- Pt2Mo-type VNi$_{2}$ (Immm), (010) surface, 8.8 Å film: PBEsol mean density of states in a window of roughly ±0.2 eV centred on E$_{F}$ 1.290 states/eV per atom
- NaTl-type LiZn, (111) surface, 10.5 Å film: r2SCAN calculated electronic band gap 0.00 eV
- Fe$_{2}$RhCo (P4/mmm), (110) surface, 4.1 Å film: PW91 mean density of states in a window of roughly ±0.2 eV centred on E$_{F}$ 0.692 states/eV per atom, spin polarization around the Fermi energy -53.76 %, maximum local spin moment 3.071 μB
- B2 PdMn, Zn on the Mn site, 1 in 16: r2SCAN mean density of states in a window of roughly ±0.4 eV centred on E$_{F}$ 0.457 states/eV per atom, spin polarization around the Fermi energy -3.13 %, total spin moment per cell 4.853 μB, maximum local spin moment 4.186 μB